Simulation summary

## ordered LaLuS₂Te₀.₅Se₀.₅ (No. 5)
HISS results
remark: doubtful: the cell is unstable against strain in DFT
K_0: 53 GPa

## famatinite (Cu₃SbS₄)
SCAN+rVV10 results
mean density of states in a window of roughly ±0.2 eV centred on E_F: 0.167 states/eV per atom

## MgScIrPt (P4mm)
rSCAN results
mean density of states in a window of roughly ±0.2 eV centred on E_F: 0.262 states/eV per atom

## stannous oxide (No. 29), at 6 GPa
r2SCAN+rVV10 results
calculated band gap E_g: 1.37 eV
experiment: SnO (P4/nmm) at ambient pressure: band gap 0.7 eV (indirect, optical absorption)

## Zr2AuGa (I4/mmm)
PET-OMat-S (machine-learned potential) results
VRH shear modulus G: 28.54 GPa
VRH Young's modulus: 79.16 GPa
C11: 158.9 GPa
C12: 77.26 GPa
C13: 105.7 GPa
C33: 162.3 GPa

## W₃Ge₅As (No. 5)
PET-MAD-S 1.6 (machine-learned potential) results
formation energy: 0.24 eV per atom

## Al₂B₂N₂SbAs (No. 8)
PET-OMat-S (machine-learned potential) results
average volume per atom: 13.7 Å^3/atom

## Sr₂BaAl (No. 99), on the lattice of Sr2CaAl
r²SCAN results
mean density of states in a window of roughly ±0.2 eV centred on E_F: 0.789 states/eV per atom
average Fermi velocity: 2.922 10⁵ m/s